Calculated properties

Compound & Symmetry & Theory & Result \\
\hline
Li14Mn2Se9 & P-3 & r2SCAN meta-GGA & mean Bader charge (Li) 0.88 e; mean Bader charge (Mn) 1.05 e; mean Bader charge (Se) -1.61 e \\
BiCa4As2 & I-42d & r2SCAN+rVV10 & mean Bader charge (Ca) 1.38 e; mean Bader charge (Bi) -1.70 e; mean Bader charge (As) -1.91 e \\
RuCoTiSc & F-43m & r2SCAN meta-GGA & mean Bader charge (Sc) 1.48 e; mean Bader charge (Ti) 1.34 e; mean Bader charge (Co) -1.01 e; mean Bader charge (Ru) -1.81 e \\
Mn2ThSi2 & I4/mmm & r2SCAN meta-GGA & mean Bader charge (Th) 1.67 e; mean Bader charge (Mn) 0.31 e; mean Bader charge (Si) -1.15 e \\
Rh3Hf2Mg2 & R-3m & r2SCAN meta-GGA & mean Bader charge (Mg) 1.49 e; mean Bader charge (Hf) 1.58 e; mean Bader charge (Rh) -2.05 e \\
NbMgBa2O6 & Fm-3m & r2SCAN meta-GGA & mean Bader charge (Ba) 1.59 e; mean Bader charge (Mg) 1.76 e; mean Bader charge (Nb) 2.82 e; mean Bader charge (O) -1.29 e \\
VMnO4 & Cm & r2SCAN+U & mean Bader charge (Mn) 1.89 e; mean Bader charge (V) 2.35 e; mean Bader charge (O) -1.06 e \\
Al2ZnSe2S2 & C2 & r2SCAN meta-GGA & mean Bader charge (Zn) 0.91 e; mean Bader charge (Al) 2.29 e; mean Bader charge (Se) -1.32 e; mean Bader charge (S) -1.42 e \\
LaBa3 & P-6m2 & r2SCAN meta-GGA & mean Bader charge (Ba) 0.20 e; mean Bader charge (La) -0.57 e \\
ZnLaTlSe3 & Cmcm & r2SCAN+rVV10 & mean Bader charge (Tl) 0.61 e; mean Bader charge (La) 1.83 e; mean Bader charge (Zn) 0.70 e; mean Bader charge (Se) -1.05 e \\
Zr2Co12P7 & P-6 & r2SCAN meta-GGA & mean Bader charge (Zr) 1.76 e; mean Bader charge (Co) 0.11 e; mean Bader charge (P) -0.68 e \\
IrNi3V & Cm & r2SCAN meta-GGA & mean Bader charge (V) 1.23 e; mean Bader charge (Ni) -0.11 e; mean Bader charge (Ir) -0.91 e \\